First-principles data

At the GGA-PBEsol level, Cs2GeBr4 [I4/mmm] shows an elastic stiffness coefficient c$_{33}$ of 33.27 GPa, an elastic stiffness coefficient c$_{44}$ of 3.70 GPa, a Poisson's ratio ν$_H$ in the Hill approximation of 0.312, a polycrystalline longitudinal sound velocity of 2.614 km s⁻¹, a transverse wave speed c$_T$ in a polycrystalline solid of 1.366 km s⁻¹ and a Debye temperature derived from elastic moduli of 135.4 K.

According to HISS, C$_9$H$_5$N [P$\bar{1}$] (at 4 GPa) has a calculated lowest direct bandgap of 4.078 eV.

At the r²SCAN level, Zr$_4$PdPt$_3$Ge$_4$ (zirconium palladium platinum germanide) [Pm] (remark: doubtful: the average over energy may be far from the value at the Fermi level itself, and can even change the other way) shows an electronic density of states near the Fermi level (within about 0.4 eV) of 0.248 states/eV per atom.

At the GGA-PBE level, DyPr4Fe25 [Cmmm] shows an E$_f$ of 0.04 eV/atom.

At the r²SCAN level, Pb$_3$HgTe$_4$ (lead mercury telluride) [P$\bar{1}$] (C2/m order) (remark: doubtful: this method may have relaxed the cell to another structure than the given one) shows a volume of 34.9 A^3/atom.

According to LDA, InB3N4 [Imm2] has a calculated E$_{gap}$ of 0.00 eV.

At the GGA-PBEsol level, La$_2$NiAlO$_6$ (lanthanum nickel aluminum oxide) [R$\bar{3}$] (spins alternating (10-11) planes) shows a volume of 11.0 A^3/atom.

At the r²SCAN level, ordered Mg$_{0.25}$Zn$_{0.75}$Se$_{0.75}$Te$_{0.25}$ [P3m1] shows a CBM effective mass of 0.15 m_0.

At the GGA-PBEsol level, Hf$_2$TaVCr$_8$ intermetallic [P$\bar{4}$m2] shows a minimum optical phonon frequency ω$_{min}$ at the Γ point (imaginary modes negative) of 117.2 cm-1.

At the HSE level, Al3GaP4S12Se4 [P1] (+1% biaxial strain in the (001) plane) shows a calculated E$_{gap}$ of 3.13 eV.

At the PET-MAD-S 1.6 (machine-learned potential) level, Pd$_7$Tl intermetallic [Fm$\bar{3}$m] shows a G$_{VRH}$ of 34.04 GPa, a polycrystalline Young's modulus (Hill) of 95.01 GPa, an elastic stiffness coefficient c$_{11}$ of 176.6 GPa, an elastic stiffness coefficient c$_{12}$ of 139.0 GPa, an elastic stiffness coefficient c$_{44}$ of 50.62 GPa and a Poisson's ratio ν$_H$ in the Hill approximation of 0.396.

At the HSE level, K2NiF4-type calcium orthosilicate shows a calculated E$_{gap}$ of 6.10 eV.

According to MACE-MPA-0 (machine-learned potential), ordered Ta$_{1.5}$Nb$_{0.5}$WPt [Pmm2] has a bulk modulus of 247 GPa.

According to WC, CuCo$_5$Ge$_3$ (copper cobalt germanide) [P6$_3$/mcm] has an electronic density of states near the Fermi level (within about 0.4 eV) of 0.844 states/eV per atom, a spin polarisation near the Fermi level of -15.25 % and a maximum spin magnetic moment on a single atom of 0.585 Bohr magnetons.

According to GGA-PBEsol, CsSrCO$_3$F [P$\bar{6}$m2] (-3% biaxial strain in the (11-20) plane, other dimensions held) (remark: doubtful) has a direction-averaged hole mass m$_h$ (harmonic mean) of 1.920 m_0.

At the r²SCAN level, PbSn$_2$ZnTe$_4$ (lead tin zinc telluride) [Pmm2] (at 1 GPa) shows a lattice parameter along the a axis of 4.375 Å, a b of 6.290 Å, a lattice parameter c of 8.981 Å, a ρ of 6.855 g/cc, a mean nearest-neighbour (NN) spacing of 2.967 Å and a min. Te–1NN distance of 2.678 Å.

At the vdW-DF-cx level, Ag4CuAl3 [P2/m] shows an electronic density of states near the Fermi level (within about 0.2 eV) of 0.256 states/eV per atom.

At the r²SCAN level, Hf$_2$ZrCo$_4$Ge$_2$Si$_2$ [Immm] shows a ρ of 9.473 g/cc, a mean nearest-neighbour (NN) spacing of 2.440 Å, a lattice parameter along the a axis of 3.747 Å, a b of 6.495 Å, a lattice parameter c of 12.75 Å and a ⟨d⟩ from the Co site to its 10 NNs of 2.562 Å.

According to r2SCAN+D4, Yb$_4$P$_2$O [I4/mmm] (remark: 4f levels left out) has a direction-averaged hole mass m$_h$ (harmonic mean) of 0.533 m_0 and a median energy of optical transitions of 4.686 eV.

At the GGA-PBEsol level, MgAsP [C222] (+2.25% shear strain between [001] and [010]) shows a median energy of optical transitions of 3.650 eV, an elastic strain energy of 0.918 meV/atom and a shear stress σ$_s$ of 0.584 GPa.

At the GGA-PBEsol level, Hf3Zr2MnGaSb2 [Amm2] (no spin) shows a calculated E$_{gap}$ of 0.00 eV.

According to B3PW91, CaZnCdSeO$_6$ [R3] (remark: doubtful: the cells may differ in a second way, such as a distortion that only some of them made, so their differences needn't come from the stated change) has a strong-absorption onset (α = 10 μm⁻¹) of 4.954 eV.

At the r²SCAN level, PdCoPt$_4$ intermetallic [Pmmm] shows a total magnetic moment per atom of 0.65 μB per atom.

According to GGA-PBEsol, ZnLa2C2 [I4/mmm] has a volume of 19.0 A^3/atom.